Calculated properties

GaCoNa$_2$O$_4$ (Pc)
functional: HSE06
largest atomic moment: 2.86 μB
magnetisation: 0.00 T
lead of parallel spins over the best other order: -134 meV per magnetic atom

Ni$_{20}$Zr$_6$P$_{13}$ (P$\bar{6}$)
functional: r2SCAN
formation energy: -0.94 eV/atom